DFT results

MgZr₂ (C2/m, No. 12), (101̄1) surface, thickness t = 5.5 Å; MGGAC; E_vac − EF 3.53 eV
CoAuIn₃ (P3m1, No. 156), (112̄0) surface, thickness t = 6.7 Å; r2SCAN meta-GGA; E_vac − EF 4.38 eV
fluorite NpO₂, (110) surface, thickness t = 9.4 Å; DFT (PBEsol) (remark: doubtful); E_vac − EF 2.93 eV
Ta₅Rh (P4/mmm, No. 123), (110) surface, thickness t = 6.9 Å; HSE06 hybrid DFT; E_vac − EF 4.61 eV
Mg₃Sc₄Hf (P4/mmm, No. 123), (110) surface, thickness t = 9.1 Å; DFT (PBEsol); E_vac − EF 3.46 eV
Pd₆Sn₂Si (P6̄2m, No. 189), (101̄0) surface, thickness t = 12.0 Å; r2SCAN meta-GGA; E_vac − EF 4.58 eV
Mg4Ga2N (I41/amd), (110) surface, 6.0 Å film; DFT (PBEsol); E_vac − EF 3.60 eV
BaRuIrAs₂, (100)-cut slab, slab thickness of about 8 Å; HSE06 hybrid DFT; E_vac − EF 3.98 eV